First-principles data

At the r2SCAN+rVV10 with HSE06 band edges level, Li on Mg's site in Mg2CdZn2Te5 (I-4m2) (in the growth that favours it most) (remark: further charges may be stable) shows a midgap formation energy of 0.02 eV.

At the r2SCAN with HSE06 band edges level, a substitutional Se impurity at the O site (SeO) in bixbyite diindium trioxide (Ia$\bar{3}$) (remark: further charges may be stable) shows a 300 K emission peak width (FWHM) for capture of a VBM hole by the 0 charge state of 0.48 eV.

At the r2SCAN with HSE06 band edges level, H on O's site in Pb2ZrTiO6 (R3m) (site 9b at 0.17 0.83 0.29) shows a N$_{unpaired}$ (q = +1) of 0.00, a N$_{unpaired}$ (q = 0) of 1 and a N$_{unpaired}$ (q = -1) of 0.00.

At the r2SCAN+rVV10 level, an orthorhombic K(NH$_{3}$)$_{2}$NH$_{2}$(100) slab (C222$_{1}$) (terminated by a half-occupied layer of K over 2 H, from the bulk band edges) shows a conduction band minimum below the vacuum level of 0.23 eV.

At the r²SCAN level, the (110) surface of Sr2Ir (Fm-3m) (ending in half a plane of Sr2Ir over Sr2Ir) shows an outward relaxation of surface Ir atoms relative to the slab center of -0.31 Å and an outward relaxation of surface Sr atoms relative to the slab center of -0.15 Å.

At the r²SCAN level, a spinel MgRh$_{2}$O$_{4}$(110) slab (terminated by a half-occupied layer of O over a half-occupied layer of Rh, a half-occupied layer of O and MgRhO$_{2}$, from the bulk band edges) shows a conduction band minimum below the vacuum level of 4.10 eV.

At the r²SCAN level, a hexagonal NiTa$_{3}$S$_{6}$(10$\bar{1}$0) slab (P6$_{3}$22) (terminated by NiTa$_{2}$S$_{4}$ over Ta$_{2}$S$_{4}$) shows an E$_{vac}$ − E$_{F}$ of 4.55 eV.

At the r2SCAN with HSE06 band edges level, the Se vacancy (VSe) in tetragonal AgZn$_{2}$AlSe$_{4}$ (I$\bar{4}$2m) (in the growth that favours it most) shows a ΔE$_{f}$(q = +2) with the Fermi energy at the VBM of 0.70 eV, a ΔE$_{f}$(q = +1) with the Fermi energy at the VBM of 2.46 eV, a ΔE$_{f}$(q = 0) with the Fermi energy at the VBM of 2.35 eV, a ΔE$_{f}$(q = -1) with the Fermi energy at the VBM of 4.61 eV and a ΔE$_{f}$(q = -2) with the Fermi energy at the VBM of 7.07 eV.

According to r2SCAN with HSE06 band edges, Ba vacancy in BaRh2Ge4S6 (Pbca) (in the growth that favours it most) (remark: further charges may be stable) has a ΔE$_{f}$(q = -2) with the Fermi energy at the VBM of 2.89 eV.

According to HSE, the Ca-Nb pair (CaHf–NbHf) in monoclinic hafnium(IV) oxide (remark: the host may rearrange around Ca_Hf–Nb_Hf(+1); the host may rearrange around Ca_Hf(0)) has a binding energy (positive if bound) for Ca$_{Hf}^{0}$ + Nb$_{Hf}^{+}$ → (Ca$_{Hf}$–Nb$_{Hf}$)$^{+}$ of 0.14 eV.

At the r2SCAN with HSE06 band edges level, the Mo vacancy (VMo) in hexagonal MoN$_{2}$ (molybdenum dinitride) (P6$_{3}$/mmc) (remark: further charges may be stable) shows a transition level ε(2-/-) measured from the VBM of 0.82 eV, a transition level ε(2-/-) measured down from the CBM of 0.76 eV, a transition level ε(3-/2-) measured from the VBM of 1.15 eV, a transition level ε(3-/2-) measured down from the CBM of 0.43 eV, a transition level ε(4-/3-) measured from the VBM of 1.46 eV and a transition level ε(4-/3-) measured down from the CBM of 0.12 eV.

According to r2SCAN with HSE06 band edges, a substitutional S impurity at the O site (SO) in α-tellurium(IV) oxide (P4$_{1}$2$_{1}$2) (remark: further charges may be stable) has a transition level ε(0/4+) measured from the VBM of 1.37 eV, a transition level ε(0/4+) measured down from the CBM of 2.79 eV, a transition level ε(2-/0) measured from the VBM of 3.48 eV and a transition level ε(2-/0) measured down from the CBM of 0.67 eV.

According to r2SCAN+rVV10, a random solid solution of PbS$_{0.514}$Te$_{0.486}$ (Fm$\bar{3}$m) has a V/N of 30.2 Å^3/atom.

According to HSE, the (0001) surface of WMo2Se2S4 (P3m1) (ending in Se over Mo, Se, S and W, from the bulk band edges) has a VBM depth below vacuum of 5.57 eV.

According to RPA+ on HSE06's orbitals, diffusion of interstitial Ga in SiC (carborundum) (4H, 1+ charge state) (remark: this method missed its lab check) has a migration energy barrier E$_{m}$ within the (0 0 1) plane of 1.77 eV.

At the r2SCAN with HSE06 band edges level, a substitutional Mn impurity at the Ga site (MnGa) in trigonal Sr$_{3}$Ga$_{3}$SbSi$_{2}$O$_{14}$ (P321) (remark: further charges may be stable) shows a transition level ε(3-/-) measured from the VBM of 5.38 eV and a transition level ε(3-/-) measured down from the CBM of 0.13 eV.